| compound | space group | experimental value | theory | result |
|---|---|---|---|---|
| ScKOF2 | P4/mmm | - | r²SCAN | optical dielectric constant 2.87; lowest optic-mode frequency ω_opt,min 120 cm-1; highest Γ-point phonon frequency including LO–TO splitting 793 cm-1; highest principal index of refraction 1.89; max. principal BEC of Sc 5.90 e |
| ScTiN2 | R-3m | - | r²SCAN | spectral width of the transparent region above the lowest plasmon frequency 0.00 eV; energy width of the hyperbolic regime 0.00 eV; metric chroma (C*) 5; perceptual lightness L* 51; a* 5; CIELAB b* 1 |
| ScAuSe2 | R-3m | - | r²SCAN | formation energy from the elements -1.19 eV atom⁻¹ |
| Nb3TlTe3 | P63/m | - | r2SCAN+rVV10 | formation energy from the elements -0.37 eV atom⁻¹ |
| RbCs2SbO3 | P213 | - | r²SCAN | formation energy from the elements -1.63 eV atom⁻¹ |
| Li2BAsO4 | Pc | - | GGA-PBEsol | formation energy from the elements -1.95 eV atom⁻¹ |
| CrTlO3 | Pnma | - | r²SCAN | electron density-of-states effective mass 0.50 m₀; m*e along the lightest axis 0.46 m₀; largest principal value of the conduction-band effective mass tensor 0.52 m₀; energy separation to the next conduction band at the CBM 1.77 eV; hole density-of-states effective mass 4.33 m₀; mh* along the lightest direction 3.02 m₀ |
| HgPb5Sn2 | P4/mmm | - | r²SCAN | formation energy from the elements 0.07 eV atom⁻¹ |
| U4NiGa12 | Im-3m | - | r²SCAN | calculated band-gap energy 0.00 eV |
| CaHg3 | Pm-3m | CaHg3 (P63/mmc): formation enthalpy = -180 kJ/mol (298 K, Knudsen effusion mass spectrometry) | r²SCAN | formation energy from the elements -0.41 eV atom⁻¹ |
| BiCa | P63/mmc | - | GGA-PBEsol | smallest principal value of the phonon-limited resistivity tensor at 300 K 8.03 uOhm cm; resistivity anisotropy ρ_max/ρ_min 14.10; ρph(77 K) from Ziman's resistivity formula 4.31 uOhm cm; phonon-limited TCR at 300 K 0.35 % per K; electron momentum relaxation time at 300 K (Drude model) 10.6 fs; Drude plasma frequency ωp from PBEsol 4.68 eV |
| GeB2O5 | P3221 | - | r²SCAN | volume per atom 11.9 Å³ per atom |